Calculated properties

Q: What does SevenNet-l3i5 (machine-learned potential) give for the (11-20) surface of Ba2AuN (R3m) (4.0 Å film)?
A: The surface energy is 0.24 J/m².

Q: What does HSE06 give for the (010) surface of SrRhBi (P21/m) (6.8 Å film)?
A: The work function is 3.33 eV.

Task: estimate the rVV10 result for a sheet of Ga₂TeSe (Pnma) (1 layer).
Answer: formation energy -0.36 eV per atom

Q: What does HSE06 give for TiAu₂Cu(1 1 0) (P4/mmm) (4.2 Å film) (remark: doubtful)?
A: The largest spin moment on one atom is 1.233 μB.

Task: estimate the r2SCAN result for Ag₂ZnIn₂S₅ (Cm).
Answer: volume 23.4 Å³ per atom

Q: What does PBEsol give for Mg₂Ni₃P(101̄0) (P6₃/mmc) (4.2 Å film)?
A: The work function is 4.07 eV.

Q: What does PBEsol give for Al₂S₃ (I4₁md)?
A: The volume is 23.6 Å³ per atom.

Q: What does PBEsol give for ScRuCo₂C (P4/mmm)?
A: The density of states within about 0.4 eV of the Fermi level is 0.554 states/eV per atom, the spin polarisation near the Fermi level is -24.13 %, the shear modulus (Hill average) is 125.9 GPa, the Young's modulus (Hill average) is 321.2 GPa, the elastic constant C11 is 420.2 GPa and the elastic constant C12 is 145.0 GPa.

Q: What does PBEsol give for Hf3ZrNi4Ga2BiSb (C2) (remark: doubtful)?
A: The mean electron effective mass is 0.54 electron masses.

Task: estimate the r2SCAN result for LaTaN₂O (P2₁/m).
Answer: formation energy -2.15 eV per atom

Task: estimate the SCAN+rVV10 result for Mg₆IrPd₂(0001) (P3̄m1) (8.5 Å film) (remark: doubtful).
Answer: density of states within about 0.2 eV of the Fermi level 0.380 states/eV per atom

Task: estimate the PET-OMat-S (machine-learned potential) result for Fe3Co2Pt4 (C2/m).
Answer: formation energy -0.15 eV per atom

Task: estimate the rev-vdW-DF2 result for In₅GaSe₃S₃ (Cm).
Answer: mean electron effective mass 0.12 electron masses

Task: estimate the PBEsol result for a C atom occupying a P lattice site in HfRh₆SiP₃ (P6̄) (11.1% C).
Answer: density of states within about 0.4 eV of the Fermi level 0.449 states/eV per atom

Q: What does GAM give for Mn₄FeNi₅ (C2/m)?
A: The density of states within about 0.2 eV of the Fermi level is 0.823 states/eV per atom, the spin polarisation near the Fermi level is -64.56 % and the largest spin moment on one atom is 3.698 μB.

Q: What does PET-MAD-S 1.6 (machine-learned potential) give for the neutral Ne interstitial in K₂SiAs₂ (Ibam) (30-atom cell, from the pure elements)?
A: The formation energy is 0.55 eV.

Q: What does r2SCAN+SOC give for AgInSn₂(1 1 0) (P4/mmm) (9.3 Å film)?
A: The work function is 4.11 eV.

Task: estimate the HISS result for a Ca atom occupying a Ba lattice site in Ba₃Nb₄O₁₂ (Im3̄m) (1 in 6) (remark: doubtful).
Answer: density of states within about 0.4 eV of the Fermi level 0.147 states/eV per atom

Q: What does r2SCAN give for Pd₃AgCu₂Au₂In₄ (P3m1) (remark: doubtful: the cell and its end members may not have kept one structure)?
A: The energy of mixing from Pd3AgCu4In4 and Pd3AgAu4In4 in the P3m1 structure is -8.595 meV/atom.

Q: What does r2SCAN give for VW₈(1 1 0) (I4/mmm) (6.6 Å film)?
A: The calculated band gap is 0.00 eV.

Q: What does r2SCAN+rVV10 give for a neutral H vacancy defect (1-fold site) in Rb₃MnH₅ (I4/mcm) (36-atom cell, from the pure elements) (remark: not the ground state; doubtful: it includes the strain energy of another functional's geometry)?
A: The formation energy is 1.32 eV.

Q: What does r2SCAN give for a Zn atom occupying an Au lattice site (site 6 of 7) in Au₁₃Cu₂ (P1̄) (1 in 26)?
A: The density of states within about 0.4 eV of the Fermi level is 0.269 states/eV per atom.

Task: estimate the optPBE-vdW result for a neutral Ge vacancy defect (site 5 of 6) in Ge₂SSe (P3m1) (48-atom cell, from the pure elements) (remark: doubtful: it includes the strain energy of another functional's geometry).
Answer: formation energy -0.16 eV

Task: estimate the HSE06 result for an Y atom occupying a Tb lattice site in TbCu₄In (F4̄3m) (1 in 4).
Answer: density of states within about 0.4 eV of the Fermi level 0.142 states/eV per atom, spin polarisation near the Fermi level -5.61 %, net spin moment of the cell 18.05 μB and largest spin moment on one atom 6.057 μB